Calculated properties

## a single W adatom on Cu(110) under 1.5% of biaxial compression
transition-state theory on PBEsol with r2SCAN+rVV10's prefactor results
remark: not checked against measurements; the adatom is metastable, as it's lower once it enters or rearranges the surface; the adatom is partly embedded, or the surface buckles under it; the prefactor is assumed, and may be tenfold off; only a scale, as the barrier is under 3 kT
surface exchange rate per path for the adatom at 25 °C: 4.5e+12 s⁻¹
surface exchange rate per path for the adatom at 100 °C: 4.8e+12 s⁻¹
surface exchange rate per path for the adatom at 250 °C: 5.1e+12 s⁻¹
surface exchange rate per path for the adatom at 400 °C: 5.3e+12 s⁻¹